First-principles data

With HSE06 on r2SCAN geometries, we obtain for a Zn atom (bonded to 4 O at 1.90 to 2.13 Å) in a-InGaZnO4 model prepared by cooling at 3 K/ps (quenched, defect-free, sample ID 5) (remark: such values missed their lab check; a learned potential made the glass) a ⁶⁷Zn quadrupolar coupling constant C_Q of -31.7 MHz.